According to r²SCAN+D3(BJ), GaCl₂Br (C2/m) (pressurized to 6 GPa) (remark: doubtful) has a mean nearest-neighbour (NN) spacing of 2.173 Å.